We ran LDA on BrFeInP (space group No. 99) and found that its magnetization M is 0.55 μB per atom.